| compound | system | functional | remark | energy relative to the wurtzite film [meV per formula unit] |
|---|---|---|---|---|
| held-flat layered hexagonal AlN with 6.25% O substituting on the anion sublattice and 2.08% charge-compensating vacancies on the cation sublattice | clamped to the wurtzite phase's (0001) plane at 0% biaxial strain, Al47N45O3 cell | PBEsol | not checked against measurements | 365.5 |